{"compound": "Al5W", "space_group": "P6322", "system": "randomly placed W vacancies, 6.2 per 100 lattice sites, or 38% of the W sites, atoms at rest, averaged over directions", "method": "LDA + Kubo-Greenwood on PBEsol geometries", "remark": "not checked against measurements", "electrical resistivity in the T → 0 limit [μΩ-cm]": 127, "residual resistivity per unit defect concentration [μΩ cm per % of sites]": 20}
{"compound": "pentamolybdenum trisilicide (Mo5Si3)", "space_group": "I4/mcm, No. 140", "system": "randomly placed Si atoms on Mo sites, 10% of Mo sites, equivalent to 6.2 per 100 total lattice sites, no thermal vibrations, isotropic average", "method": "r²SCAN + Kubo-Greenwood on PBEsol geometries", "remark": "not checked against measurements", "electrical resistivity in the T → 0 limit [μΩ-cm]": 138, "residual resistivity per unit defect concentration [μΩ cm per % of sites]": 22}
{"compound": "tantalum metal (Ta)", "space_group": "Im-3m, No. 229", "system": "randomly placed interstitial N atoms, concentration of 6.0 per 100 host sites, no thermal vibrations, isotropic average", "method": "PBEsol + Kubo-Greenwood", "remark": "not checked against measurements", "electrical resistivity in the T → 0 limit [μΩ-cm]": 27.7, "residual resistivity per unit defect concentration [μΩ cm per % of sites]": 4.6}
{"compound": "rhodium aluminide (RhAl)", "space_group": "Pm-3m, No. 221", "system": "randomly placed interstitial H atoms, concentration of 6.1 per 100 host sites, no thermal vibrations, isotropic average", "method": "LDA + Kubo-Greenwood on PBEsol geometries", "remark": "not checked against measurements", "electrical resistivity in the T → 0 limit [μΩ-cm]": 24.5, "residual resistivity per unit defect concentration [μΩ cm per % of sites]": 4.0}
{"compound": "Al5Mo", "space_group": "R-3c, No. 167", "system": "randomly placed Mo atoms on Al sites, 8% of Al sites, equivalent to 6.2 per 100 total lattice sites, no thermal vibrations, isotropic average", "method": "PBEsol + Kubo-Greenwood", "remark": "not checked against measurements; the true value may be far higher, owing to localization", "electrical resistivity in the T → 0 limit [μΩ-cm]": 302, "residual resistivity per unit defect concentration [μΩ cm per % of sites]": 48}
{"compound": "W", "space_group": "Im-3m", "system": "randomly placed interstitial B atoms, 12.0 per 100 lattice sites, atoms at rest, averaged over directions", "method": "LDA + Kubo-Greenwood on PBEsol geometries", "remark": "not checked against measurements; spin-orbit coupling, which is left out, would probably raise it", "electrical resistivity in the T → 0 limit [μΩ-cm]": 65.4, "residual resistivity per unit defect concentration [μΩ cm per % of sites]": 5.5}
{"compound": "scandium trialuminide (Al3Sc)", "space_group": "Pm-3m, No. 221", "system": "randomly placed interstitial O atoms, concentration of 12.0 per 100 host sites, no thermal vibrations, isotropic average", "method": "PBEsol + Kubo-Greenwood", "remark": "not checked against measurements", "electrical resistivity in the T → 0 limit [μΩ-cm]": 152, "residual resistivity per unit defect concentration [μΩ cm per % of sites]": 13}
{"compound": "zirconium monosilicide (ZrSi)", "space_group": "Cmcm, No. 63", "system": "randomly placed Si vacancies, 12% of Si sites, equivalent to 6.2 per 100 total lattice sites, no thermal vibrations, isotropic average", "method": "LDA + Kubo-Greenwood on PBEsol geometries", "remark": "not checked against measurements", "electrical resistivity in the T → 0 limit [μΩ-cm]": 149, "residual resistivity per unit defect concentration [μΩ cm per % of sites]": 24}
{"compound": "Al3Ti", "space_group": "I4/mmm", "system": "randomly placed Ti atoms on Al sites, D022 structure, 3.1 per 100 lattice sites, or 4% of the Al sites, atoms at rest, averaged over directions", "method": "r²SCAN + Kubo-Greenwood on PBEsol geometries", "remark": "not checked against measurements", "electrical resistivity in the T → 0 limit [μΩ-cm]": 70.1, "residual resistivity per unit defect concentration [μΩ cm per % of sites]": 22}
{"compound": "titanium mononitride (TiN)", "space_group": "Fm-3m, No. 225", "system": "randomly placed Al atoms on Ti sites, 12% of Ti sites, equivalent to 5.8 per 100 total lattice sites, no thermal vibrations, isotropic average", "method": "PBEsol + Kubo-Greenwood", "remark": "not checked against measurements", "electrical resistivity in the T → 0 limit [μΩ-cm]": 26.4, "residual resistivity per unit defect concentration [μΩ cm per % of sites]": 4.6}
{"compound": "amorphous V3Si", "system": "melt-quenched, atoms at rest", "method": "PBEsol + Kubo-Greenwood", "remark": "the same calculation in r2SCAN missed its lab check on glasses; a learned potential made the glass", "residual (temperature-independent) part of the resistivity [μΩ-cm]": 156}
{"compound": "iridium (Ir)", "space_group": "Fm-3m, No. 225", "system": "randomly placed P atoms on Ir sites, concentration of 2.9 per 100 host sites, no thermal vibrations, isotropic average", "method": "r²SCAN + Kubo-Greenwood on PBEsol geometries", "remark": "not checked against measurements; spin-orbit coupling, which is left out, would probably raise it", "electrical resistivity in the T → 0 limit [μΩ-cm]": 14.4, "residual resistivity per unit defect concentration [μΩ cm per % of sites]": 5.0}
{"compound": "dipalladium silicide (Pd2Si)", "space_group": "P-62m, No. 189", "system": "randomly placed Si atoms on Pd sites, 18% of Pd sites, equivalent to 12.2 per 100 total lattice sites, no thermal vibrations, isotropic average", "method": "LDA + Kubo-Greenwood on PBEsol geometries", "remark": "not checked against measurements; part may come from the host's own distortion; the lattice partly rebuilt itself on relaxing; a cell changed shape, which a film might not allow", "electrical resistivity in the T → 0 limit [μΩ-cm]": 156, "residual resistivity per unit defect concentration [μΩ cm per % of sites]": 13}
{"compound": "trichromium silicide (Cr3Si)", "space_group": "Pm-3n, No. 223", "system": "antisite disorder, LRO parameter 0.75, ordered = 1, random = 0, no phonons, orientation-averaged", "method": "LDA + Kubo-Greenwood on PBEsol geometries", "remark": "not checked against measurements", "electrical resistivity in the T → 0 limit [μΩ-cm]": 99.1}
{"compound": "Al4Ca", "space_group": "I4/mmm", "system": "randomly placed Ca vacancies, 6.0 per 100 lattice sites, or 30% of the Ca sites, atoms at rest, averaged over directions", "method": "LDA + Kubo-Greenwood on PBEsol geometries", "remark": "not checked against measurements; the extrapolation to zero broadening is over 20% unsure; may be somewhat high, as the method gives the perfect crystal a resistivity too; a cell changed shape, which a film might not allow", "electrical resistivity in the T → 0 limit [μΩ-cm]": 17.7, "residual resistivity per unit defect concentration [μΩ cm per % of sites]": 2.9}
{"compound": "amorphous IrAl", "system": "melt-quenched, atoms at rest", "method": "r²SCAN + Kubo-Greenwood on PBEsol geometries", "remark": "this method missed its lab check on glasses; a learned potential made the glass", "residual (temperature-independent) part of the resistivity [μΩ-cm]": 210}